Simulation summary

With r2SCAN+SOC, we obtain for the PdAu₄In(100) surface [#12] (8.7 Å film) (remark: doubtful) a D(E) averaged from about 0.2 eV below to about 0.2 eV above EF of 0.474 states/eV per atom. With HSE06, we obtain for the (110) surface of Y3Cu4Zn2 [C2/m] (15.5 Å film) a D(E) averaged from about 0.2 eV below to about 0.2 eV above EF of 0.632 states/eV per atom. With LDA, we obtain for NbPd₄ [#87] a D(E) averaged from about 0.2 eV below to about 0.2 eV above EF of 0.795 states/eV per atom. Calculations on the Mg₂ScPd₂(101̄0) surface [#164] (11.7 Å film) with HISS yield a D(E) averaged from about 0.2 eV below to about 0.2 eV above EF of 0.370 states/eV per atom. Calculations on the CeGa₂(112̄0) surface [#191] (6.3 Å film) with HSE06 yield a D(E) averaged from about 0.2 eV below to about 0.2 eV above EF of 0.627 states/eV per atom, a spin polarization near EF of 13.12 % and a maximum site-projected spin moment of 1.071 Bohr magnetons. Calculations on the LaIrZn(112̄0) surface [#187] (10.8 Å film) with PBEsol yield a D(E) averaged from about 0.2 eV below to about 0.2 eV above EF of 0.461 states/eV per atom. With PBEsol, we obtain for the (110) surface of AgInSn2 [P4/mmm] (4.7 Å film) a D(E) averaged from about 0.2 eV below to about 0.2 eV above EF of 0.536 states/eV per atom. With r²SCAN, we obtain for Ir₅CuAl₄ [#123] a D(E) averaged from about 0.2 eV below to about 0.2 eV above EF of 0.240 states/eV per atom. Calculations on the Ti₄VPd₃(110) surface [#123] (4.1 Å film) with r²SCAN (remark: doubtful: the average over energy may be far from the value at the Fermi level itself, and can even change the other way) yield a D(E) averaged from about 0.2 eV below to about 0.2 eV above EF of 1.141 states/eV per atom. With r²SCAN, we obtain for the (110) surface of CrMnIrSi [F-43m] (6.2 Å film) a D(E) averaged from about 0.2 eV below to about 0.2 eV above EF of 0.561 states/eV per atom, a spin polarization near EF of 51.40 % and a maximum site-projected spin moment of 3.819 Bohr magnetons. With r²SCAN, we obtain for the V₂FeGa(110) surface [#40] (5.6 Å film) (remark: doubtful) a D(E) averaged from about 0.2 eV below to about 0.2 eV above EF of 0.680 states/eV per atom, a spin polarization near EF of -1.29 % and a maximum site-projected spin moment of 2.821 Bohr magnetons. With r²SCAN, we obtain for the Au₃Ag₂In₃(101̄1) surface [#193] (11.0 Å film) a D(E) averaged from about 0.2 eV below to about 0.2 eV above EF of 0.323 states/eV per atom. Calculations on Mg₄Rh₂Ag₃ [#164] with PBEsol yield a D(E) averaged from about 0.2 eV below to about 0.2 eV above EF of 0.315 states/eV per atom, a Hill-averaged shear modulus GH of 39.62 GPa, an isotropic Young's modulus in the Voigt–Reuss–Hill (VRH) scheme of 105.0 GPa, an elastic modulus C11 of 176.1 GPa, an elastic modulus C12 of 72.56 GPa and an elastic modulus C13 of 55.90 GPa. Calculations on a (100)-oriented slab of Fe₂Co₃Ni₂ (about 8 Å thick (on the ordered crystal's own axes), with Mn for the outermost Fe) with N12 yield a D(E) averaged from about 0.2 eV below to about 0.2 eV above EF of 1.201 states/eV per atom, a spin polarization near EF of -64.75 % and a maximum site-projected spin moment of 3.661 Bohr magnetons. Calculations on the NbCu₂(100) surface [#139] (8.1 Å film) with PBEsol yield a D(E) averaged from about 0.2 eV below to about 0.2 eV above EF of 0.780 states/eV per atom. Calculations on the ordered Mg₀.₅Cd₀.₅S₀.₅Se₀.₅(110) surface [#123] (13.6 Å film) with PBEsol yield a D(E) averaged from about 0.2 eV below to about 0.2 eV above EF of 0.069 states/eV per atom. Calculations on a (111)-oriented slab of CmPd₃ (about 7 Å thick) with LDA (remark: not the ground state) yield a D(E) averaged from about 0.2 eV below to about 0.2 eV above EF of 0.418 states/eV per atom, a spin polarization near EF of 5.85 % and a maximum site-projected spin moment of 6.617 Bohr magnetons. Calculations on a (110) film of MgAg2Cu (about 11 Å thick) with PBEsol yield a D(E) averaged from about 0.2 eV below to about 0.2 eV above EF of 0.328 states/eV per atom. Calculations on the HfPdCu(110) surface [#123] (7.1 Å film) with PBEsol yield a D(E) averaged from about 0.2 eV below to about 0.2 eV above EF of 0.641 states/eV per atom. Calculations on the La₂Ir(101̄0) surface [#164] (3.6 Å film) with HSE06 yield a D(E) averaged from about 0.2 eV below to about 0.2 eV above EF of 1.540 states/eV per atom. With mBEEF, we obtain for the (001) surface of Ti2NbIn [Cmcm] (9.4 Å film) a D(E) averaged from about 0.2 eV below to about 0.2 eV above EF of 1.260 states/eV per atom. With PBEsol, we obtain for the TiNb(110) surface [#221] (18.2 Å film) a D(E) averaged from about 0.2 eV below to about 0.2 eV above EF of 1.790 states/eV per atom. Calculations on the Co₆PdNi(112̄0) surface [#156] (6.3 Å film) with PBEsol yield a D(E) averaged from about 0.2 eV below to about 0.2 eV above EF of 1.143 states/eV per atom, a spin polarization near EF of -71.42 % and a maximum site-projected spin moment of 1.985 Bohr magnetons. With SG4, we obtain for the (010) surface of La8CuSn2 [P-1] (19.3 Å film) a D(E) averaged from about 0.2 eV below to about 0.2 eV above EF of 1.066 states/eV per atom.